First-principles data

Task: estimate the r2SCAN result for Hf2CuAs3 [P-4m2].
Answer: quadrupole coupling size (Cu) 27.5 MHz and highest NQR line (Cu) 13.7 MHz

Task: estimate the r²SCAN+rVV10 result for RbZnIBr2 [P21/m].
Answer: quadrupole coupling size (Zn) 30.9 MHz, highest NQR line (Zn) 9.25 MHz, field gradient Vzz (I) 36.7 ×10²¹ V/m², field gradient's asymmetry (I) 0.20, quadrupole coupling size (I) 610 MHz and highest NQR line (I) 182 MHz